First-principles data

Li1 O4 P1 Sr1 (P6<sub>3</sub>, no. 173), (11-20) facet
functional: r2SCAN
surface energy σ: 0.96 J/m2